Q: What does RPBE on rescaled rev-vdW-DF2 geometries give for Sb in place of one Ru atom 4.6 Å below the Ru(10-10) surface (remark: the same calculation in rev-vdW-DF2 missed its lab check on pure metals)?
A: The substitutional impurity formation energy (μ_Sb set by gaseous SbH3 minus 3/2 H2, μ_Ru by bulk solid Ru) is -0.03 eV.

Q: What does hybrid DFT (HSE06) give for N on an outer site of S in free-standing monolayer TiS3 (remark: such values missed their lab check)?
A: The (0/1-) charge transition level above the VBM is 0.53 eV, the (0/1-) charge transition level below the CBM is 0.56 eV and the charge-state transition energy E(0/-1) on the absolute vacuum scale is -5.24 eV.

Task: estimate the PBEsol on r²SCAN geometries result for slip by 1/6[11-2] on the (111) plane in cubic Rh (Fm-3m, cubic) (on the plane adjacent to an intrinsic stacking fault (twinning path)) (remark: not checked against measurements).
Answer: γ_usf above the defect-free crystal, relaxed only along the plane normal 669 mJ/m² and γ at the end point of the slip curve, zero at the perfect crystal, atoms relaxed only perpendicular to the slip plane 212 mJ/m²

Task: estimate the transition-state theory on rev-vdW-DF2//r²SCAN+rVV10 result for the reaction O-H* + Hf(MeCp)2Me(OMe) → O-Hf(MeCp)2Me* + MeOH (Hf(MeCp)2Me(OMe) = methoxo(methyl)bis(methylcyclopentadienyl)hafnium) at a full inhibitor layer of butylphosphonic acid (bound by BuPO3H2 + OH* → PC4H10O3* + H2O; 3.4 per nm²), less one molecule per cell, on a-SiO2 (4.1 OH/nm²) (surface cell area 1.45 nm², p = 10 Pa) (remark: not checked against measurements; a spectator ligand has slipped on or left its metal; from a constrained structure, not a true saddle; one patch of a glass that a learned potential made; the slab has a lower form; with estimated vibrations).
Answer: log10(k/s⁻¹) from the adsorbed state at 250 °C -5.7

Task: estimate the LAK + Boltzmann transport with a constant mean free path result for NbRu (P4/mmm) (r2SCAN structure) (remark: the same calculation in r2SCAN missed its lab check; the lattice has imaginary phonons at 295 K in one or more functionals; the mean Hall coefficient's sign depends on the scattering that is assumed).
Answer: ordinary low-field Hall coefficient RH for B ∥ a at 295 K (negative for electrons) -0.425 ×10⁻¹⁰ m³/C, 295 K low-field ordinary Hall coefficient (B along c, electrons negative, holes positive) -0.613 ×10⁻¹⁰ m³/C and 295 K ordinary Hall coeff. (low field, avg. over directions, − for electrons, + for holes) -0.488 ×10⁻¹⁰ m³/C

Task: estimate the RPBE//r²SCAN+rVV10 result for the reaction WCl5 → WCl4* + Cl* on bare W(110) (1.13 nm² cell) (remark: not checked against measurements).
Answer: ΔE, separated reactants → adsorbed products -3.58 eV

Task: estimate the HSE06 on r²SCAN geometries result for an O atom (bonded to 1 In, 1 Ga and 2 Zn; 3.80 Å from the defect) at an O vacancy holding one H (charge +1; as H on metal; the missing O was bonded to 2 In, 1 Ga and 1 Zn; nearest metals In at 2.1 Å, Ga at 2.1 Å, In at 2.2 Å, Zn at 2.4 Å and Zn at 3.4 Å) in amorphous In-Ga-Zn-O (In:Ga:Zn = 4:1:1) (remark: such values missed their lab check; a learned potential made the glass).
Answer: ¹⁷O quadrupolar coupling constant C_Q 2.29 MHz

Q: What does LAK + defect scattering theory give for Al vacancy in Zr3Al (Pm-3m) (remark: not checked against measurements)?
A: The specific residual resistivity (dilute limit) is 6.53 μΩ cm per at.%.

Q: What does DFT (r2SCAN) give for tetragonal CsAgCl3 (I4/mmm, tetragonal) (geometry optimized at the r²SCAN level) (remark: without dispersion, so weakly bound layers or chains may lie too far apart)?
A: The Fermi velocity averaged over the Fermi surface is 4.99 ×10⁵ m/s.

Task: estimate the DFT (r2SCAN) result for wurtzite-type GaN with scandium substituted on 16.7% of the cation sites ((0001) layer biaxially strained by +2%, one quasi-random Ga40Sc8N48 structure, one polar domain) (remark: not checked against measurements).
Answer: elastic stiffness coefficient c11 (Voigt notation) 290 GPa, elastic stiffness coefficient c12 (Voigt notation) 113 GPa, elastic stiffness coefficient c13 (Voigt notation) 103 GPa, elastic stiffness coefficient c33 (Voigt notation) 268 GPa and elastic stiffness coefficient c44 (Voigt notation) 91 GPa

Q: What does DFT (r2SCAN) give for an O atom (bonded to 4 In at 2.09 to 2.33 Å) in non-crystalline In-Ga oxide of metal composition In:Ga = 3:1 (no defects, quench #2) (remark: such values missed their lab check; a learned potential made the glass)?
A: The ¹⁷O quadrupolar coupling constant C_Q is 3.52 MHz and the electric-field-gradient (EFG) asymmetry η is 0.14.

Task: estimate the PW6B95-D3(BJ)//ωB97X-D3(BJ) result for the gas-phase reaction MoOF4 + B(OH)(OSiH3)2 → MoO(OB(OSiH3)2)F3 + HF (second reactant: a molecular model of boron's hydroxyl; surface modeled: silica) (remark: not checked against measurements).
Answer: activation enthalpy at 298 K relative to the separated reactants on the singlet surface 29.8 kJ mol⁻¹

Task: estimate the DD-RSH-CAM result for a hafnium-for-zinc substitution in wurtzite ZnO (remark: a further charge may be stable).
Answer: highest stable charge q 2 e and minimum stable charge state 0.00 e

Task: estimate the PBE0-D3(BJ)//ωB97X-D3(BJ) result for the gas-phase dissociative ionization e⁻ + GeMe3(NMe2) → GeMe3⁺ + NMe2 + 2 e⁻ (remark: not checked against measurements).
Answer: thermodynamic energy threshold E_thr at 0 K 9.34 eV

Q: What does hybrid DFT (HSE06) give for a carbon-for-aluminum substitution in alpha-Al2O3 (charge 0, spin 1/2, about C3 symmetry, nucleus: Al with 6 O at 1.86 to 1.96 Å, 5.72 Å from the atom with the most spin, mean of 3 alike)?
A: The quadrupole coupling constant CQ(²⁷Al) is 1.85 MHz, the EFG asymmetry (Vxx − Vyy)/Vzz is 0.70 and the spin-up minus spin-down electron count in the atom's Voronoi cell is 0.001 electrons.

Q: What does r²SCAN-D4//ωB97X-D3(BJ) give for the gas-phase dissociative electron attachment e⁻ + Co(tBu-dad) → Co + tBu-dad⁻ (tBu-dad: 1,4-di-tert-butyl-1,4-diazabutadiene) (remark: not checked against measurements; a ground state's spin is unsure)?
A: The thermodynamic energy threshold E_thr at 0 K is 1.92 eV.

Q: What does PBEsol ΔSCF on r²SCAN+rVV10 geometries give for an N atom (in C6H6N; bonded to H and C, and to Y of the surface) of the adsorbed product of the step OH* + aniline → NHPh* + H2O on hydroxyl-terminated bixbyite Y2O3(111) with 3.1 bridging OH groups per square nanometer (surface concentration Γ = 0.52 nm⁻²) (remark: its lab check passed, but had no case like this; the product may have lower forms)?
A: The N 1s core-electron binding energy (CEBE) from the adsorbate-free substrate's vacuum level on a scale anchored to one measured line is 401.56 eV.

Q: What does ωB97M-V//ωB97X-D3(BJ) give for the gas-phase dissociation AlCl2(hfac)⁻ → AlCl(hfac)⁻ + Cl (hfac: hexafluoroacetylacetonato) (remark: not checked against measurements; a ground state's spin is unsure)?
A: The 0 K dissociation energy is 5.70 eV.

Task: estimate the B2GP-PLYP-D3(BJ)//ωB97X-D3(BJ) result for gaseous Fe(C2H4)(CO)4 (name: tetracarbonyl(ethylene)iron) (remark: not checked against measurements; the double hybrid and the other functionals disagree; spin-contaminated).
Answer: adiabatic electron affinity for forming the anion as weakly bound fragments -0.44 eV

Q: What does transition-state theory on ωB97M-V//r²SCAN+rVV10 give for the reaction O-H* + HfCp2Me2 → O-Hf(C5H5)2Me* + CH4 (HfCp2Me2 = bis(cyclopentadienyl)dimethylhafnium) at a full inhibitor layer of butanethiol (bound by BuSH + OH* → C4H9S* + H2O; 3.3 per nm²), less one molecule per cell, on a-HfO2 (6.7 OH/nm²) (surface cell area 1.19 nm², p = 10 Pa) (remark: not checked against measurements; from a constrained structure, not a true saddle; one patch of a glass that a learned potential made; the top may be a constrained point on the way into the layer; with estimated vibrations)?
A: The Arrhenius activation energy referenced to the adsorbed state at 250 °C is 0.38 eV, the log10(k/s⁻¹) from the adsorbed state at 250 °C is 7.6, the log10 kr (reverse reaction, kr in s⁻¹) at 250 °C is -11.1 and the log10 of the reaction probability per impingement at T = 250 °C is -2.2.

Task: estimate the RPBE//rev-vdW-DF2 result for Mo(CO)2(NO)(ads) → Mo(CO)(NO)(ads) + CO(ads) on Mo(321) (remark: this method puts whole depositions too far uphill).
Answer: surface reaction energy ΔE, each adsorbate in its own cell -0.40 eV

Q: What does HSE06 on r²SCAN geometries give for a Ga atom (bonded to 5 O at 1.85 to 2.23 Å) in amorphous form of Ga2O3 (no defects, quench #3) (remark: such values missed their lab check; a learned potential made the glass)?
A: The nuclear quadrupole coupling constant C_Q of ⁷¹Ga is -17.6 MHz.

Task: estimate the B2GP-PLYP-D3(BJ)//ωB97X-D3(BJ) result for gaseous Se(NHMe)2 (name: bis(methylamido)selenium) (remark: not checked against measurements).
Answer: ionisation energy (vertical) 8.52 eV and adiabatic ionization potential 7.56 eV

Q: What does DD-RSH-CAM give for interstitial Au in 2H-MoS2 (P63/mmc) (remark: a lower state may be missing; this method missed its lab check)?
A: The highest stable charge q is 1 e and the minimum stable charge state is -1 e.